Sc6Sn2O (P-3m1) / r²SCAN / Bader volume averaged over Sc sites 14.7 Å3 / Bader volume averaged over Sn sites 39.4 Å3 / Bader volume averaged over O sites 12.4 Å3
BaMgPt₂Sn (I4̄m2) / r²SCAN / Bader volume averaged over Ba sites 25.3 Å3 / Bader volume averaged over Mg sites 6.6 Å3 / Bader volume averaged over Pt sites 31.0 Å3 / Bader volume averaged over Sn sites 23.0 Å3